{"formula": "clean m-HfO2(001)", "case": "O atom (in C6H15O3Si; bonded to C and Si, and to Hf of the surface; O-C 1.49 Å, O-Si 1.70 Å, O-surface Hf 2.26 Å) of reacted Si(OEt)4 (split into C6H15O3Si (on Hf and O) and C2H5O (on Hf)), surface coverage 0.95 nm⁻²", "xc": "r2SCAN+rVV10", "remark": "the surface is metastable, as it has a lower form; other products may be lower", "z − z(top heavy atom of the adsorbate-free surface) [Å]": 0.8}